W2Mo3 (space group C2/m), (100) surface, 19.2 Å film / DFT (PBE) / calculated band gap E_g: 0.0 eV
TiTaC2 (space group R-3m, #166), Zr_{Ta}, 1 in every 7 substituted / DFT (PBEsol) / mean density of states in a window of roughly ±0.4 eV centred on E_F: 0.279 states/eV per atom